Simulation summary

RPBE predicts that Rh in Fm-3m (in uniaxial strain normal to (100), lateral lattice held) has a true tensile stress (at 1.2% tensile strain) of 4.46 GPa, a true tensile stress (at 3% tensile strain) of 10.5 GPa, a true tensile stress (at 6% tensile strain) of 18.9 GPa and a true tensile stress (at 9% tensile strain) of 25.4 GPa.

RPBE predicts that ordered Sc-for-Al substitution (1 per 2 Al sites) in AlN in P6₃mc, No. 186 (wurtzite-type, uncharged AlScN₂ cell in space group P3m1 with full (0001) monolayers of Sc, [0001] tensile loading with all other stresses relaxed to zero) has a true tensile stress (at 1% tensile strain) of 1.33 GPa, a true tensile stress (at 2.5% tensile strain) of 3.62 GPa, a true tensile stress (at 5% tensile strain) of 7.96 GPa, a true tensile stress (at 7.5% tensile strain) of 12.6 GPa, a true tensile stress (at 10% tensile strain) of 17.2 GPa and a true tensile stress (at 12.5% tensile strain) of 21.1 GPa.

PBEsol gives Si in Fd-3m, No. 227 (tensile axis ∥ [100], all other σij = 0) a true tensile stress (at 15% tensile strain) of 19.4 GPa, a true tensile stress (at 17.5% tensile strain) of 22.0 GPa, a true tensile stress (at 20% tensile strain) of 24.2 GPa, a true tensile stress (at 22.5% tensile strain) of 25.4 GPa, a true tensile stress (at 25% tensile strain) of 25.7 GPa and a true tensile stress (at 26.2% tensile strain) of 25.3 GPa.

PBEsol gives PtAl₂ in Fm-3m, No. 225 (C1 (fluorite) structure, fully relaxed tensile deformation in the [110] direction) a true tensile stress (at 15% tensile strain) of 20.9 GPa and a true tensile stress (at 17.5% tensile strain) of 22.8 GPa.